Simulation summary

Within HSE06 with spin-orbit coupling, AgCu$_{2}$TaTe$_{4}$ in P$\bar{4}$2m is found to have a difference between the direct and fundamental band gaps (HSE06+SOC) of 0.65 eV and a HSE06 energy gap without minus with spin-orbit interaction of 0.15 eV. Sr3LaAlNb4SiO14 in P21 was studied in HSE, where its calculated energy gap equals 2.34 eV. Y$_{3}$Sc$_{2}$Al$_{3}$O$_{12}$ garnet was studied in HSE, where its calculated energy gap equals 6.11 eV. In the lab, Y3Sc2Al3O12 (Ia-3d) shows a band gap of 6.0 eV (garnet, 298 K). Ti$_{7}$Rh$_{10}$Ga$_{3}$ in Cm was studied in r²SCAN, where its E$_{compound}$ − E$_{competing}$ phases equals 44 meV per atom and its DOS at the Fermi level equals 0.65 per eV per atom. BaGa2Se4 in I422 was studied in HSE, where its calculated energy gap equals 2.84 eV. Within r2SCAN+DMFT at 600 K with a fixed double counting, paramagnetic, Fe$_{2}$MnSn in P4/mmm (double counting: fixed, kelvin: 600) is found to have a PM-state E$_{gap}$ (DMFT) of 0.0 eV. KLa$_{4}$Ti$_{12}$Bi$_{18}$ in Fmm2 was studied in r2SCAN+rVV10 (remark: the magnetic order is undecided), where its net magnetization equals 0.03 Bohr magnetons per atom. CaSiN$_{2}$ in I$\bar{4}$2d was studied in r2SCAN+rVV10, where its bulk modulus equals 152 GPa.